Calculated properties

formula  system  functional  remark  result
4H-silicon carbide  silicon-site magnesium next to a fluorine interstitial, 4H polytype, charge 0, spin 1/2, on the quasi-cubic site of Si, about Cs symmetry, nucleus: C with 4 Si at 1.87 to 1.90 Å, 2.8 Å from the atom with the most spin, mean of 2 alike  PBEsol on HSE06 geometries  -  carbon-13 contact hyperfine coupling 8.87 MHz; axial component b of the carbon-13 hyperfine tensor (A∥ = a + 2b) 5.89 MHz; atomic spin population (Voronoi partitioning) 0.053 electrons
cubic diamond (carbon)  substitutional beryllium, charge -1, spin 1/2, about C3v symmetry, nucleus: C with 4 C at 1.53 to 1.55 Å, 2.41 Å from the atom with the most spin, mean of 3 alike  r2SCAN on HSE06 geometries  in a test radical the isotropic part was over 25% off the all-electron value  carbon-13 contact hyperfine coupling 25.7 MHz; axial component b of the carbon-13 hyperfine tensor (A∥ = a + 2b) 5.33 MHz